DFT results

gas-phase reaction Cr(C6H6)2 → Cr(C6H6) + C6H6 by ωB97M-V//PBE0-D3(BJ) (remark: not checked against measurements; unsure, as CCSD(T) disagrees) -> BDE at 298 K 241.1 kJ/mol, Gibbs energy change on reaction at 298 K and 1 bar 166 kJ/mol, Gibbs energy change on reaction at 500 K and 1 bar 118 kJ/mol, Gibbs energy change on reaction at 700 K and 1 bar 71 kJ/mol